Crystal & Symmetry & Method & Elastic Debye temperature [K] \\
\hline
Sr2Cu2Al & Immm, orthorhombic & HSE06 & 230.4 \\
ordered Ga0.2Al0.8As & I-4m2, tetragonal & PET-OMAD-S (machine-learned potential) & 352.5 \\